Sn2V2S7Se (P3m1)
functional: r2SCAN+rVV10
formation energy per atom: -0.8 eV per atom

GaCuS2 (Ima2)
functional: r²SCAN
formation energy per atom: -0.7 eV per atom

NiAu5As (P4/mmm)
functional: PBEsol
formation energy per atom: 0.1 eV per atom

La6PAs5 (C2/m)
functional: HSE06
remark: doubtful: it includes the strain energy of another functional's geometry
formation energy per atom: -1.8 eV per atom

Rh5MgAl4 (P4/mmm)
functional: HSE06
remark: doubtful: it includes the strain energy of another functional's geometry
formation energy per atom: -1.3 eV per atom

ZnIr7 (Fm-3m)
functional: PET-MAD-S 1.6 (machine-learned potential)
formation energy per atom: 0.0 eV per atom

Hf3C2N (P-3m1)
functional: PET-OMat-S (machine-learned potential)
formation energy per atom: -1.3 eV per atom

Ga3Ru7 (C2/m)
functional: r2SCAN+SOC
remark: doubtful: it includes the strain energy of another functional's geometry
formation energy per atom: 0.0 eV per atom

In2AlN2P (P3m1)
functional: HSE06
remark: doubtful: it includes the strain energy of another functional's geometry
formation energy per atom: -0.2 eV per atom

Bi4SiSe8 (F-43m)
functional: MS-B86bl
formation energy per atom: -0.3 eV per atom

AgLi3F6 (R3)
functional: PBEsol
remark: doubtful: a missing or small moment may come from starting with too little spin, or none
formation energy per atom: -2.1 eV per atom

Sn4HfS8Se2 (P3m1)
functional: MACE-MPA-0 (machine-learned potential)
remark: doubtful: it includes the strain energy of another functional's geometry
formation energy per atom: -0.6 eV per atom

TiZr3Se8 (Cmmm)
functional: LDA
remark: doubtful: it includes the strain energy of another functional's geometry
formation energy per atom: -1.1 eV per atom

Li7Au3 (C2/m)
functional: PBEsol
formation energy per atom: -0.4 eV per atom

Pb2BO3Br (P321)
functional: RPA@r2SCAN
formation energy per atom: -1.8 eV per atom

Mn5Mo3 (P4/mmm)
functional: LDA
formation energy per atom: 0.2 eV per atom